DFT results

According to optB86b-vdW, BeSe2Ta2 (space group P-3m1) has a formation enthalpy of -0.47 eV atom⁻¹.
At the r2SCAN+rVV10, at 0 K, by one route level, Nb2Se9 (space group P-1) shows a Psp of 0.0 μC/cm².
According to DFT (r2SCAN), CaGeNNi (space group P4/nmm) has a magnetization M of 0.00 μ_B/atom.
According to r2SCAN+rVV10, PPdS4Tl (space group P4_2/mcm) has a cell volume per atom of 28.3 Å3/atom.